compound	space group	case	method	result
As4 Li5 Ni3 O16	#6	-	r²SCAN	highest spin moment of any atom 1.650 μB
Ag1 Bi1 P2 S6	-	2D form	GGA-PBE	calculated E_gap 2.03 eV